Simulation summary

reaction Rh(EtCp)(cod)(g) + 9/4 CH3CH2OH(g) → Rh(s) + 9/4 CH2CO(g) + 15/2 C2H4(g), cod: 1,5-cyclooctadiene | r²SCAN+rVV10//rev-vdW-DF2 (remark: this method missed its lab check, putting depositions too far uphill) | ΔE_rxn (electronic): 8.27 eV | Gibbs reaction energy at 200 °C, all gases at 1 bar each: 2.03 eV | Gibbs reaction energy at 300 °C, all gases at 1 bar each: 0.89 eV | Gibbs reaction energy at 400 °C, all gases at 1 bar each: -0.24 eV
formation of solid molybdenum from MoO₂F₂(g) and 3/2 HCHO(g) with evolution of 3/2 CO₂(g), 1/2 H₂O(g) and 2 HF(g) | RPBE//rev-vdW-DF2 (remark: this method missed its lab check, putting depositions too far uphill) | ΔE_rxn (electronic): 0.19 eV | Gibbs reaction energy at 200 °C, all gases at 1 bar each: -0.50 eV | Gibbs reaction energy at 300 °C, all gases at 1 bar each: -0.66 eV | Gibbs reaction energy at 400 °C, all gases at 1 bar each: -0.83 eV
reaction Ru(PhEt)(chd)(g) + 14 HCOOH(g) → Ru(s) + 28 CO(g) + 23 H2(g), PhEt: ethylbenzene, chd: 1,3-cyclohexadiene | RPBE//rev-vdW-DF2 (remark: this method missed its lab check, putting depositions too far uphill) | ΔE_rxn (electronic): 29.34 eV | Gibbs reaction energy at 200 °C, all gases at 1 bar each: -0.67 eV | Gibbs reaction energy at 300 °C, all gases at 1 bar each: -5.67 eV | Gibbs reaction energy at 400 °C, all gases at 1 bar each: -10.70 eV
reaction Ir(EtCp)(chd)(g) + 35/2 H2(g) → Ir(s) + 13 CH4(g), chd: 1,3-cyclohexadiene | optB88-vdW//rev-vdW-DF2 (remark: this method missed its lab check, putting depositions too far uphill) | ΔE_rxn (electronic): -14.19 eV | Gibbs reaction energy at 200 °C, all gases at 1 bar each: -9.40 eV | Gibbs reaction energy at 300 °C, all gases at 1 bar each: -8.92 eV | Gibbs reaction energy at 400 °C, all gases at 1 bar each: -8.39 eV